compound; symmetry; case; experiment; method; remark; result
MgZnO2; Pmma; -; Mg0.5Zn0.5O (alloy): band gap = 4.5 eV (film, metastable solid solution); hybrid DFT (HSE06); -; "calculated largest gap near E_F 4.342 eV; calculated ε(lowest unoccupied) − ε(highest occupied) 4.342 eV"
Hg2S4SeZn3; I-4m2, #119; neutral Zn_Hg, 30-atom cell, from the pure elements; -; r²SCAN+SOC; doubtful: it includes the strain energy of another functional's geometry; E_form -1.37 eV
RhV (100); Cmmm, #65; 11.5 Å film; -; vdW-DF; -; calculated bandgap 0.00 eV
Al4CuPt (100); C2/m, #12; 13.4 Å film; -; PET-OMat-S (machine-learned potential); -; E_surf 1.16 J/m^2
GaNiSn; F-43m, #216; In_Ga, 1 in 8; -; DFT (LDA); -; density of states within about 0.4 eV of the Fermi energy 0.376 states/eV per atom
AgLi2PSe4; I-42m, #121; -; -; DFT (r2SCAN); doubtful; electron effective mass m* 0.50 m₀
NiIr2Si2; C2/m; -; -; SevenNet-l3i5 (machine-learned potential); -; "G_VRH 47.16 GPa; E_VRH 131.2 GPa; Poisson's ratio (Hill) 0.391; longitudinal wave velocity of the polycrystalline aggregate 4.699 km s⁻¹; polycrystalline shear wave velocity 1.986 km s⁻¹; elastic-constant Debye temperature T_D 278.3 K"
BeTe3Zn2 (100); Imm2, #44; 10.4 Å film; -; DFT (PBEsol); -; valence band maximum below the vacuum level 5.19 eV
Ba7Sb4O; C2/m; (010) surface, 8.5 Å film; -; HISS+SOC; -; valence band maximum below the vacuum level 3.24 eV
Ag2AlSe4Sr (001); I222, #23; 11.7 Å film; -; SG4; -; work function 5.50 eV
Au3Bi2Sn2; C2/m, #12; -; -; DFT (r2SCAN); -; "cell length a 12.85 angstrom; cell length b 4.369 angstrom; unit-cell parameter c 7.530 angstrom; conventional unit cell angle β 120.4 deg"
CdTe7Zn6; R3m, #160; -; -; r²SCAN+D4; -; ΔE_f -0.54 eV atom⁻¹
Li2Na2P2Sr (11-20); R-3m, #166; 6.6 Å film; -; SCAN+rVV10; -; EA 2.65 eV
CuNi8; I4/mmm, #139; -; -; DFT (PBEsol); -; lowest zone-centre optic mode frequency (negative when imaginary) 180.2 cm-1
Bi3SbTe4Y8; R-3m, #166; Br_Te (site 1 of 2), 1 in 8; -; optB88-vdW; -; density of states within about 0.4 eV of the Fermi energy 0.479 states/eV per atom
Ba2O6PbSc; Fm-3m, #225; neutral V_Sc, 40-atom cell, from the pure elements; -; r²SCAN+SOC; doubtful: it includes the strain energy of another functional's geometry; E_form 14.95 eV
MoN6Ta2W3; P3m1, #156; neutral Ta_Mo, 48-atom cell, from the pure elements; -; PET-OMat-S (machine-learned potential); -; E_form -1.05 eV
LaMgSn (100); P4/nmm, #129; 4.6 Å film; -; hybrid DFT (HSE06); -; density of states within about 0.2 eV of the Fermi energy 0.697 states/eV per atom
Al4IrNi2Ru; R-3m, #166; -; -; DFT (PBEsol); -; lowest zone-centre optic mode frequency (negative when imaginary) 104.7 cm-1
AlRh3; P4/mbm, #127; Co_Rh (12-fold site), 1 in 24; -; AM05; -; "density of states within about 0.4 eV of the Fermi energy 0.926 states/eV per atom; spin polarization near the Fermi level -5.39 %; total spin magnetic moment of the cell 1.234 μ_B; highest spin moment of any atom 1.233 μ_B"
SSeTeZn3; Imm2, #44; -; -; DFT (PBEsol); -; ΔE_f -0.60 eV atom⁻¹
HgIn4Sb4Se; Cm, #8; -; -; hybrid DFT (HSE06); -; calculated bandgap 0.17 eV
In8S3Se4Te; Pm, #6; neutral S_Se (site 4 of 4), 32-atom cell; -; r²SCAN+D3(BJ); -; "mean outward relaxation of the nearest neighbours around the defect -0.029 angstrom; maximum host-atom displacement Δr_max 0.037 angstrom"
4H-SZn; P6_3mc, #186; Pb_Zn (site 1 of 2), 1 in 16; -; mBEEF; doubtful: it includes the strain energy of another functional's geometry; ΔE_sub 2.15 eV